Sr<sub>2</sub>MgMoO<sub>6</sub> (space group I4/m), molybdenum vacancy defect (Vac<sub>Mo</sub>) / DD-RSH-CAM / transition level above valence band (-5/-6) 3.56 eV / transition level below conduction band (-5/-6) 1.07 eV
Na8GeAs4 (space group Fd-3m), As vacancy / HSE06 / transition level above valence band (+2/+1) 0.12 eV / transition level below conduction band (+2/+1) 0.58 eV / transition level above valence band (+1/0) 0.68 eV / transition level below conduction band (+1/0) 0.02 eV